Computed values

crystal  symmetry  system  method  remark  result
intermetallic Cu$_3$Al$_5$  Pm, No. 6  (001) plane strained biaxially by -2.4%  DFT-PBE  -  volume 14 Å³ per atom
SbTaBr$_8$  P2/m, No. 10  -  PET-OMat-S+D3(BJ) (machine-learned potential)  -  lowest optical phonon at the zone centre (negative if imaginary) -37.12 cm⁻¹
magnesium zirconium tin oxide Mg$_4$ZrSnO$_8$  F$\bar{4}$3m, No. 216  -  PBE+U  doubtful  hole mass (harmonic mean over directions) 1.127 m_e
NbSnS$_3$Se  P3m1, No. 156  -  DFT-r2SCAN  -  density of states within about 0.2 eV of the Fermi level 0.357 states/eV per atom
GaAlAsSb  P3m1  +2.4% uniaxial strain along [1-100]  PET-MAD-S 1.6 (machine-learned potential)  -  energy relative to the unstrained cell 3.998 meV/atom; uniaxial stress, positive in tension 2.028 GPa
Ti$_2$Pt$_2$GeSi  R3m, No. 160  -  PW91  -  hole mass (harmonic mean over directions) 0.710 m_e
calcium cadmium oxide CaCdO$_2$  P4/mmm, No. 123  -  DFT-PBE  doubtful; without LO-TO splitting  highest zone-center phonon frequency 560 cm⁻¹
calcium cobalt oxide CaCo$_4$O$_8$  R$\bar{3}$m, No. 166  -  DFT-PBE  -  net magnetic moment 0.2 μB per atom